| Formula | Space group | Case | Theory | Zero phonon line (hole capture at charge 0) [eV] | Relaxation energy (hole capture at charge 0) [eV] | Mean phonon energy (hole capture at charge 0) [meV] | Lower bound on the Huang Rhys factor (hole capture at charge 0) | Classical barrier to nonradiative capture (hole capture at charge 0) [eV] | Emission peak if radiative (hole capture at charge 0) [eV] |
|---|---|---|---|---|---|---|---|---|---|
| ordered Mg0.75Cd0.25Te | P-43m | Ta_Cd center, an ordered alloy | hybrid DFT (HSE06) | 2.13 | 0.24 | 27 | 8.8 | 3.80 | 1.90 |